DFT results

C4H8Cl3MoO2 (P-1) by r²SCAN+rVV10 shifted to the HSE06 gap -> refractive index n (λ → ∞) 1.81, optical dielectric constant 3.27, 589 nm refractive index 1.86, birefringence in the long-wavelength limit 0.080, birefringence Δn at 589 nm 0.100, reciprocal dispersive power 19
C4H7ONICl (P-1) by r²SCAN+rVV10 -> energy offset between the first and second valence bands 0.04 eV
NiIr4In5 (P4/mmm) by DFT-r2SCAN -> Ni 3d PDOS at EF (states/eV/Ni atom) 0.49, Ir 5d PDOS at EF (states/eV/Ir atom) 0.47, In 5s PDOS at EF (states/eV/In atom) 0.025, In 5p PDOS at EF (states/eV/In atom) 0.16
Ca3Mg4Sn4 (Immm) by DFT-r2SCAN -> electronic density of states at the Fermi level N(EF) 0.13 per eV per atom
FeAl2F9 (P-3m1) by r²SCAN+U -> incompressibility 128 GPa
NaZr2F8 (C2/m) by DFT-r2SCAN -> ⟨V_Bader⟩(Na) 9.1 Å3, ⟨V_Bader⟩(Zr) 10.6 Å3, ⟨V_Bader⟩(F) 12.5 Å3
Fe3Cr2Si3O12 (Cc) by r²SCAN+U -> ⟨V_Bader⟩(Fe) 9.8 Å3, ⟨V_Bader⟩(Cr) 7.4 Å3, ⟨V_Bader⟩(Si) 2.8 Å3, ⟨V_Bader⟩(O) 12.3 Å3
CsZnGaF6 (Imma) by DFT-HSE06 -> calculated E_gap 6.50 eV
La5Ag (P4/mmm) by DFT-r2SCAN -> enthalpy of formation -0.10 eV atom⁻¹
SrSn3Se4 (Pm) by DFT-r2SCAN -> band gap Eg neglecting spin-orbit coupling (r2SCAN) 0.74 eV
Y4ZnS2 (Cmcm) by DFT-r2SCAN -> electronic density of states at the Fermi level N(EF) 0.74 per eV per atom
C9H8F7NSi (P-1) by r²SCAN+rVV10 -> enthalpy of formation -0.74 eV atom⁻¹
K2InVBr6 (P-1) by r²SCAN+U+rVV10 -> mh at 9° to [100] 0.26 mₑ, hole mass mh at 4 degrees from [01−1] 0.89 mₑ, hole mass mh at 13 degrees from [111] 1.4 mₑ
NaCd2AlSe4 (I-42m) by r²SCAN+rVV10 -> energy above hull (E_hull) 14 meV per atom, cohesive energy 3.25 eV atom⁻¹, D_calc 4.51 g/cm³
Rb3Na2ReO6 (C2/m) by DFT-HSE06 -> calculated E_gap 3.64 eV
EuGe(PO4)2 (C2/m) by DFT-r2SCAN -> net spin moment 0.58 μB/atom